compound & space group & case & method & remark & result \\
\hline
HfZr$_{3}$O$_{8}$ & Amm2 & Y-on-Zr substitution (Y$_{\mathrm{Zr}}$) (site 2 of 2), 1-in-6 replacement & rVV10 & doubtful: it includes the strain energy of another functional's geometry & substitutional energy 1.93 eV \\
BAl$_{2}$P$_{2}$As & Imm2 & (100) slab, thickness t = 7.3 Å & PBE+D3(BJ) & - & valence band maximum below the vacuum level 5.56 eV \\